Computed values

[DFT (PBEsol)] Ga2TeSSe in #9: lowest Γ-point phonon frequency excluding acoustic modes (imaginary reported as negative) = 44.32 1/cm, mean clamped-ion dielectric constant = 6.858, long-wavelength index of refraction (isotropic average) = 2.619
[DFT (r2SCAN)] Ca2PtAu5Al4 in #65 (remark: doubtful): density of states N(E) averaged over approximately E_F ± 0.4 eV = 0.400 states/eV per atom
[DFT (LDA)] Nb3Te2 in #139, biaxial ε_∥ = -1%, (001) plane: density of states N(E) averaged over approximately E_F ± 0.2 eV = 0.489 states/eV per atom
[HSE12s+SOC] AuAgO2 in #53: calculated band gap = 2.28 eV
[r2SCAN+D4] AuLaO2 in #194 (remark: without LO-TO splitting): highest phonon wavenumber at q = 0 (without LO–TO splitting) = 424 1/cm
[DFT (PBEsol)] Au3BiSe4 in #12: atomic volume = 22.5 Å3/atom
[DFT (PBEsol)] 2H delafossite CuAlO2, biaxial ε_∥ = -2%, (11-20) plane: lowest Γ-point phonon frequency excluding acoustic modes (imaginary reported as negative) = 57.54 1/cm, lattice thermal conductivity at room temperature, averaged over x, y and z = 62.90 W/mK, κ_lat ⊥ c at room temperature = 59.32 W/mK, κ_ph ∥ c at room temperature = 70.06 W/mK, average lattice thermal conductivity of the isotopically pure crystal at room temperature = 63.83 W/mK; vs measured: unstrained CuAlO2 (delafossite, R-3m): thermal conductivity = 3.5 W/(m K) (298 K), thermal conductivity = 3.5 W/(m K) (298 K, bulk material)
[DFT (PBEsol)] Fe3GaSi2 in #191, biaxial ε_∥ = -0.8%, (0001) plane: density of states N(E) averaged over approximately E_F ± 0.4 eV = 0.505 states/eV per atom, maximum zone-centre phonon frequency ω_max of the modelled cell = 484.1 1/cm, highest spin moment of any atom = 1.502 Bohr magnetons, elastic strain energy = 2.195 meV/atom, mean in-plane normal stress in the tension-positive convention = -3.531 GPa
[MACE-MPA-0 (machine-learned potential)] PtNiCuAl3 in #99: arithmetic mean of the Voigt and Reuss shear moduli = 43.64 GPa, polycrystalline Young's modulus (Hill) = 120.4 GPa, elastic stiffness constant C11 = 190.6 GPa, elastic stiffness constant C12 = 149.1 GPa, elastic stiffness constant C13 = 157.9 GPa, elastic stiffness constant C33 = 179.4 GPa
[hybrid DFT (HSE06)] Ti2TaMo3 in #99 (remark: without LO-TO splitting): highest phonon wavenumber at q = 0 (without LO–TO splitting) = 281 1/cm
[HSE12s] Pt2IrZn in #65, with the lattice vectors of Pt2NiZn: density of states N(E) averaged over approximately E_F ± 0.2 eV = 0.431 states/eV per atom, avg. Fermi velocity v_F = 7.167 10⁵ m/s
[hybrid DFT (HSE06)] Mg2C in #225: atomic volume = 13.2 Å3/atom
[DFT (PBEsol)] VFe2Ga in Fm-3m: lowest Γ-point phonon frequency excluding acoustic modes (imaginary reported as negative) = 216.5 1/cm
[DFT (r2SCAN)] K2SrPb2Se4 in #12 (remark: without LO-TO splitting): highest phonon wavenumber at q = 0 (without LO–TO splitting) = 179 1/cm
[hybrid DFT (HSE06)] Zn2SSe in #122, biaxial ε_∥ = +1%, (110) plane: calculated min. direct gap = 2.669 eV, elastic strain energy = 1.733 meV/atom, mean in-plane normal stress in the tension-positive convention = 1.281 GPa
[HSEsol] ZrRuRhGa in #216, +2.25% shear, axes [110] and [001]: calculated band gap = 0.00 eV
[PET-MAD-S 1.6 (machine-learned potential)] LiCuHgSiS4 in #82: arithmetic mean of the Voigt and Reuss shear moduli = 24.37 GPa, polycrystalline Young's modulus (Hill) = 64.02 GPa, elastic stiffness constant C11 = 81.36 GPa, elastic stiffness constant C12 = 51.22 GPa, elastic stiffness constant C13 = 45.60 GPa, elastic stiffness constant C33 = 70.39 GPa
[AM05] Ti4WCo5 in #123 (remark: doubtful): net magnetization = 0.01 Bohr magnetons per atom
[SCAN+rVV10] MnAg2AuS4 in #121, biaxial ε_∥ = +1%, (001) plane: calculated band gap = 0.00 eV
[hybrid DFT (HSE06)] NiRh2 in #139, with the lattice vectors of IrRh2: density of states N(E) averaged over approximately E_F ± 0.2 eV = 0.518 states/eV per atom, spin polarization P close to the Fermi level = -47.27 %, highest spin moment of any atom = 1.242 Bohr magnetons
[MACE-MPA-0 (machine-learned potential)] Ti4CuAl3 in #123: elastic stiffness constant C44 = 101.6 GPa, VRH Poisson's ratio = 0.288, speed of sound (longitudinal, polycrystalline) = 6.822 km s⁻¹, transverse elastic wave velocity in the polycrystal = 3.721 km s⁻¹, Θ_D (elastic) = 493.3 K
[r2SCAN+D3(BJ)] Cd6TiO8 in Fm-3m: lowest Γ-point phonon frequency excluding acoustic modes (imaginary reported as negative) = 59.77 1/cm, birefringence Δn (n_e − n_o) = 0.000
[DFT (PBEsol)] Sc5Co4Cu in #123: density of states N(E) averaged over approximately E_F ± 0.2 eV = 0.522 states/eV per atom
[WC] Ba3P2Se8 in #166 (remark: doubtful: it includes the strain energy of another functional's geometry): ΔE_f = -1.02 eV atom⁻¹